Calculated properties

| compound | case | method | remark | initial-state Ga 1s binding-energy shift (relative to its element's mean in the defect-free film) [eV] | initial-state Ga 1s binding-energy shift (relative to the same atom without the defect) [eV] |
|---|---|---|---|---|---|
| am-InGaZnO4 | Ga atom (bonded to 5 O; 3.39 Å from the defect) at an O vacancy holding two H (charge 0; as two H on metals; the missing O was bonded to 1 In, 1 Ga and 1 Zn; nearest metals Ga at 1.9 Å, Zn at 2.3 Å, In at 2.5 Å, Ga at 2.8 Å and Ga at 3.1 Å) | r2SCAN | not checked against measurements; a learned potential made the glass; includes a lasting rearrangement of the glass; with the core hole its sign may differ | -0.22 | -0.14 |